First-principles data

cubic V-Cr-Fe compound V2CrFe (No. 225), applied [110]–[001] shear of +1.5%; DFT-r2SCAN; mean distance to the nearest neighbour 2.463 Å; shortest distance from V to its first shell of neighbours 2.462 Å; longest distance from V to its first shell of neighbours 2.500 Å
In5GaP4Sb2 (Cm), +1.6% biaxial strain in the (001) plane; DFT-PBEsol; volume 27.7 Å³ per atom